Calculated properties

Formula & Space group & Theory & Mean Sr–neighbor distance (5 nearest neighbors) [Å] \\
\hline
SrCa3Zn2N4 & Amm2 & PBEsol & 2.557 \\